Computed values

compound	space group	method	B0 [GPa]
orthorhombic CsBeSbSe3	Cmc2_1, No. 36	r²SCAN+rVV10	25
tetragonal CuAl2Se4	I-42m, No. 121	r²SCAN+rVV10	47
Er4GeTe3	Cmmm	r2SCAN meta-GGA	68
orthorhombic Ti3GeO8	Immm, No. 71	r²SCAN+rVV10	244